crystal; system; functional; interatomic distance of the newly created Si-Ge bond in the reaction product [Å]; interatomic distance of the newly created H-Ge bond in the reaction product [Å]
clean Ge(111)-2×2 adatom surface; "reaction Si3H8(g) → SiH(SiH3)2* + H* (dissociative adsorption; SiH(SiH3)2 goes to the Ge rest atom and H to the Ge adatom) at an adatom and the nearest rest atom (bare Ge and bare Ge), 1.66 nm² cell"; r2SCAN+rVV10; 2.40; 1.60